We ran SevenNet-0 (machine-learned potential) on NaLaVO4 (P4/nmm) (-2.25% uniaxial strain along [001]) (remark: not the ground state) and found that its V/N is 13 A^3/atom.
When Hg2SnGeP4 (I-4) is calculated with N12, the V/N is 23 A^3/atom.